First-principles data

[r2SCAN] WS2, doped with 10^19.8 cm⁻³ Nb, grown at 1100 °C with anion share 0.65: log₁₀ of the hole density in cm⁻³ = 19.80, thermal ionisation energy of the acceptor = 0.110 eV, log₁₀ solid solubility (cm⁻³) = 20.78, thermodynamic supersaturation = -0.635 eV